DFT results

1. Ba2Ta2O7 (Cmcm): HISS theoretical maximum bandgap in the neighbourhood of the Fermi energy 5.062 eV, theoretical electronic gap between occupied and empty levels 5.062 eV
2. rhombohedral RuCo5Ni intermetallic (#160), (11-20) facet, 6.3 Å thick film: DFT (PBEsol) E_vac − EF 4.63 eV
3. rhombohedral Sc2Fe3Ir intermetallic (#166), neutral Ir on the Fe site, 24-site supercell: DFT (PBEsol) density of states within about 0.4 eV of the Fermi energy 0.920 states/eV per atom, spin polarisation of the electronic states near the Fermi level -15.31 %, net μ_spin per cell 17.25 Bohr magnetons, highest spin magnetic moment among all atomic sites 1.803 Bohr magnetons
4. trigonal Hf3S4Se2 (#157): r²SCAN+D3(BJ) average electron effective mass 0.58 m0